An Al-on-Tl substitution in PdTl₂Cl₆ (Fm3̄m) (sublattice concentration 1/8) was studied in HLE16, where its calculated largest energy gap near the Fermi level equals 0.544 eV and its calculated E_gap (HOMO-LUMO) equals 0.544 eV.
Within r²SCAN, a Ti-on-Fe substitution in Fr₂NaFeCl₆ (Fm3̄m) (sublattice concentration 1/4) (remark: doubtful: the run may have ended in a false, metastable or unconverged electronic or spin state) is found to have a substitution energy of -3.48 eV.
A P-on-Se substitution (site 3 of 5) in Cd₇ZnSe₅Te₃ (P3m1) (sublattice concentration 1/15) was studied in optPBE-vdW (remark: doubtful: it includes the strain energy of another functional's geometry), where its substitution energy equals 1.72 eV.
Within r²SCAN, a Ga-on-Ge substitution (site 1 of 3) in MnFe₆Ge₆ (P6/mmm) (dopant: Ga, 16.7%) is found to have a DOS within ~0.4 eV of E_F of 0.406 states/eV per atom, a spin polarization near E_F of -26.99 %, a M_tot per cell of 16.81 Bohr magnetons and a maximum spin magnetic moment on a single atom of 4.012 Bohr magnetons.
Within HSE06+D3, Bi₃Sb₃Se₄S₂Te₃ (P1) is found to have a calculated bandgap energy of 1.18 eV.
La2Cu3Pd3Ni4 (Cmmm) was studied in r²SCAN, where its E_f equals -0.35 eV atom⁻¹.
Cl substituting for S (next to 2 Al) in AcAlS3 (C2/m) (1 in 18) was studied in r²SCAN, where its substitution energy equals 1.33 eV.
A Ga-on-Cu substitution in Cu₂ZnSnSe₄ (I4̄2m) (sublattice concentration 1/10) was studied in HSE (remark: doubtful), where its substitution energy equals 1.19 eV.